According to r²SCAN, a Si dangling bond (backed by two Si and one O) near the interface of HfSiO4 on Si(001) (0.7 Å into the Si from interface 1, the upper (001) face of Si against HfSiO4) (remark: one site in one model; the same calculation in HSE06 failed its lab check) has a U_eff (q = 0) of 0.75 eV.

According to HSE06, an interstitial O2 molecule in amorphous In-Ga-Zn oxide (In:Ga:Zn = 1:2:1) (mean over sites beside voids) (remark: a learned potential made the glass; not checked against measurements, and a related check on crystals missed) has an effective Hubbard correlation energy U of the defect of 0.31 eV.

According to TASK, an N vacancy near the interface of Si4O5N2 on Si(001) (1.9 Å into the amorphous Si4O5N2 from interface 2, at a site bonded to 3 Si) (remark: one site in one model; the defect moves or rebonds away from this site; a lower state of another sort isn't counted; the same calculation in HSE06 missed its lab check) has a U_eff (q = 0) of -0.14 eV.

At the TASK level, a Si dangling bond with three Si back-bonds in the near-interface region of Si(001) covered by Si<sub>2</sub>N<sub>2</sub>O (located in Si, interface 2 at a distance of 1.0 Å) (remark: one site in one model; the same calculation in HSE06 failed its lab check) shows a U_eff (q = 0) of 1.10 eV.

According to HISS, self-trapped holes (peroxide, charge state +2) in amorphous Ga-Zn-O (Ga:Zn = 2:1) (located within a few Å of an O atom contributing to the VBM, whose bonds to Zn were originally 1.86, 1.87 and 1.90 Å long) (remark: a learned potential made the glass; not checked against measurements, and a related check on crystals missed; a single hole may be bound too weakly; one site in one model) has an effective Hubbard correlation energy U of the defect of -0.71 eV.

At the TASK level, interstitial H near the interface of pseudomorphic Si0.75Ge0.25 on Si(001) (6.8 Å into the Si from interface 1, bonded to 2 Si at charge +1, bonded to 1 Si at charge -1) (remark: one site in one model; the same calculation in HSE06 missed its lab check) shows a U_eff (q = 0) of -0.17 eV.

At the r²SCAN level, N on O's site in amorphous InGaZnO4 (cooled at 270 K/ps) (at an O site originally bonded to Ga at 1.82 Å, In at 2.14 Å, In at 2.32 Å) (remark: a learned potential made the glass; not checked against measurements, and a related check on crystals missed; a single hole may be bound too weakly; one site in one model) shows an effective Hubbard correlation energy U of the defect of -0.50 eV.

At the TASK level, a dangling bond on a Si atom bound to one other Si and two O atoms in the vicinity of the SiO<sub>2</sub> interface on (110) Si<sub>0.75</sub>Ge<sub>0.25</sub> pseudomorphic to Si (1.4 Å into the a-SiO<sub>2</sub> from interface 1) (remark: one site in one model; the same calculation in HSE06 missed its lab check) shows a U_eff (q = 0) of 1.16 eV.

According to HISS, V_O near the a-ZrO<sub>2</sub>/a-Al<sub>2</sub>O<sub>3</sub> interface (1.8 Å deep in the a-ZrO<sub>2</sub> layer measured from interface 1, bonded to 4 Zr) (remark: one site in one model; a lower structure may be missing; the same calculation in HSE06 missed its lab check) has a U_eff (q = +1) of 0.18 eV.

According to r²SCAN, N_O in amorphous In-Ga oxide (In:Ga = 1:1) (at an O position whose bonds measured 1.82 and 2.01 Å to Ga and 2.16 and 2.20 Å to In before the defect was created) (remark: a learned potential made the glass; not checked against measurements, and a related check on crystals missed; a single hole may be bound too weakly; one site in one model; includes a lasting rearrangement of the glass) has an effective Hubbard correlation energy U of the defect of -0.96 eV.

According to HSE06, N on O's site in amorphous In-Ga oxide (In:Ga = 2:1) (at an O site originally bonded to Ga at 1.85 Å, Ga at 1.87 Å, In at 2.30 Å) (remark: a learned potential made the glass; not checked against measurements, and a related check on crystals missed; a single hole may be bound too weakly; one site in one model; may include the glass's own relaxation) has an effective Hubbard correlation energy U of the defect of 0.40 eV.

At the HSE06 (relaxed in HSE06) level, O at an interstitial site in amorphous In-Ga-Zn oxide (In:Ga:Zn = 3:1:2 at. ratio) (site-averaged) (remark: a learned potential made the glass; not checked against measurements, and a related check on crystals missed) shows an effective Hubbard correlation energy U of the defect of -0.90 eV.